{"formula": "PbSnZnTe3", "sg": "I4mm", "xc": "HSEsol+SOC", "cell volume per atom [Å3/atom]": 29}
{"formula": "tetragonal SmMn₂Sn₂", "sg": "I4/mmm", "xc": "SevenNet-0 (machine-learned potential)", "remark": "not the ground state", "cell volume per atom [Å3/atom]": 22}